DFT results

Crystal & Symmetry & Case & Functional & Calculated band gap [eV] \\
\hline
AlCr4 & I4/m & - & HSE06 & 0.00 \\
(11-20) Ag2Ca4GaZn surface & R-3m & 12.8 Å slab & r²SCAN+D3(BJ)+SOC & 0.00 \\
Cs2Hg2SnTe4 & C2/m & - & sX-LDA & 0.64 \\
ReS3SeW & Cm & ultrathin sheet, number of layers: 2 & HISS+SOC & 0.00 \\